First-principles data

* Ba2NH in R-3m, #166: DFT (r2SCAN) magnetization M 0.00 μB/atom
* BaSrCa2Sn2 in Pmn21, #31: DFT (PBE) ρ 4.07 g/cm3, cohesion energy 2.96 eV per atom
* Na2MnAsCl in P4/nmm, #129: DFT (PBE) ρ 3.24 g/cm3, formation energy with respect to competing phases 17 meV per atom, cohesion energy 3.06 eV per atom
* Mo2ReC2 in I4/mmm, #139: DFT (PBE) shear modulus 207 GPa, Young's modulus E 515 GPa
* HfBBi in P-3m1, #164: r²SCAN+rVV10 ρ 11.73 g/cm3, formation energy with respect to competing phases 48 meV per atom, cohesion energy 5.78 eV per atom, Fermi-level density of states 0.24 per eV per atom
* KFeO2 in Immm: r²SCAN+U calculated smallest direct gap 3.05 eV
* LiEuF3 in Pm-3m, #221: r²SCAN+U, with Eu²⁺ and U = 5 eV position of the lowest unoccupied 4f level (r2SCAN+U) 14.7 eV, position of the highest occupied 4f level (r2SCAN+U) 3.8 eV
* ZrPb3 in Pm-3m: DFT (PBE) E_f 0.14 eV per atom
* CsSnBSe3 in R3, #146: r²SCAN+rVV10 E_f -0.48 eV per atom
* CdClF in Pmn21, #31: DFT (r2SCAN) mean atomic volume 18.6 Å^3/atom
* Ca2V3S5 in P42/m, #84: DFT (r2SCAN) magnetization M 0.00 μB/atom
* MnI2·4H2O in P4/m, #83: r²SCAN+rVV10 max. atomic moment 4.19 Bohr magnetons, J_s 0.00 T, energy gain of the FM state over the most stable alternative spin configuration -35 meV per magnetic atom
* rock-salt CoO: PBE+U magnetization M 0.00 μB/atom
* NaAlH4 in Cmcm, #63: DFT (PBE) magnetization M 0.00 μB/atom
* Ca5MgPb3 in P63/mcm, #193: DFT (r2SCAN) mean atomic volume 29.8 Å^3/atom
* Rb4Mn3Cl4F8 in I4/mmm, #139: r²SCAN+rVV10 (remark: the magnetic order is undecided) magnetization M 0.16 μB/atom
* Pt3In2 in R-3m, #166: DFT (r2SCAN) ρ 14.31 g/cm3, formation energy with respect to competing phases 11 meV per atom, cohesion energy 4.94 eV per atom, Fermi-level density of states 0.29 per eV per atom
* Ta4CoP in P4/mcc, #124: DFT (r2SCAN) ρ 14.58 g/cm3, formation energy with respect to competing phases 108 meV per atom, cohesion energy 7.13 eV per atom, Fermi-level density of states 0.49 per eV per atom
* MnIr3Ga2 in P4/mmm: DFT (r2SCAN) ρ 15.33 g/cm3, formation energy with respect to competing phases 21 meV per atom, cohesion energy 5.52 eV per atom, Fermi-level density of states 0.21 per eV per atom
* LiPuPt in P63/mmc, #194: DFT (PBE) mean atomic volume 19.3 Å^3/atom
* Mg2PdO4 in Imma, #74: DFT (PBE) E_f -1.73 eV per atom
* Fr2Se2 in P-62m, #189: r²SCAN+rVV10 shear modulus 5 GPa, Young's modulus E 13 GPa
* Cs4BiH in Cmc21, #36: r²SCAN+rVV10 magnetization M 0.00 μB/atom
* KRaGaTe5 in I4/mcm: hybrid DFT (HSE06) calculated E_g 1.04 eV